First-principles data

Si(111) with a single hydrogen atom chemisorbed on each first-layer silicon atom, etch step (*Si)SiF3 + HF(g) + H2O(g) → *SiH + H2O(g) + SiF4(g) (HF breaking the last Si-Si back bond, with H2O as the proton's relay), supercell cross-section 1.15 nm² by r2SCAN+rVV10 → zero-point energy correction to the barrier relative to the adsorbed reactant -0.01 eV, ZPE correction to the transition-state energy relative to the separated reactants 0.15 eV, E_coads(with ZPE) − E_coads(without ZPE) for both molecules before reaction 0.16 eV, ZPE(separated products) − ZPE(separated reactants) 0.02 eV
Li–Cd pair (neutral atoms, isolated), pair energy minus the sum of the isolated-atom energies, lowest state found by scalar-relativistic r2SCAN (remark: not checked against measurements) → interatomic potential at 2.4 Å -0.005 eV, interatomic potential at 2.6 Å -0.184 eV